1. the transition state in the aqueous cleavage of the Ge-Ge bond of GeH2(GeH3)-GeH3 (a cluster model of germanium) by HF, 2 further explicit waters, etchant at 1 mol/L, direct path with no adduct; at this point: Ge-F forms, Ge-Ge breaks and 3 H transfers: ωB97M-V/SMD//B3LYP-D4 Ge-Ge Wiberg bond order (bond to the leaving group) 0.41, intrinsic atomic orbital charge on the central Ge 0.58 e, intrinsic atomic orbital charge on the leaving Ge -0.23 e, Ge-F Wiberg bond order (forming bond) 0.41
2. amorphous In-Ga-Zn oxide (In:Ga:Zn = 1:1:2), O atom (neighbours Ga at 1.87 Å (which has 4 O), Zn at 1.94 Å (3 O), Zn at 2.11 Å (4 O), In at 2.26 Å (5 O); 2.51 Å from the defect) at an O vacancy with one H 2.1 Å away (charge 0; as H on metal; the missing O was bonded to 1 In, 1 Ga and 2 Zn; the metals nearest to the vacant site are Zn at 1.6 Å, Zn at 1.9 Å, In at 2.2 Å, Ga at 3.0 Å and Ga at 3.5 Å): DFT-r2SCAN (remark: a learned potential made the glass; it may ionize in a larger cell; this form is never the stable one in HSE06) net s spin on the atom (in its PAW sphere) 0.003 electrons, net p spin on the atom (in its PAW sphere) 0.025 electrons
3. a free-standing (001) film of 6 cation layers cut from monoclinic (P21/c) HfO2, 2×1 cell, bare, doped with 2 Lu for Hf and 1 O vacancy per 53 Å² cell, dopants in the second cation layer: r2SCAN+rVV10 (remark: this method missed its lab check; includes a move of the O vacancy to the surface) segregation energy from the film's middle (negative if favorable) -0.500 eV per Lu
4. Mo [Im-3m, cubic], substitutional-interstitial Mn-C pair (Mn on the Mo site), supercell of 108 sites, pair distance 1.85 Å, 4 shared host neighbours, C with 5 neighbouring Mo: PBEsol on rescaled r2SCAN geometries (remark: not checked against measurements; the functionals find different magnetic states; the interaction reaches far, so further shells and periodic images may matter) binding energy (positive if they attract) 1.028 eV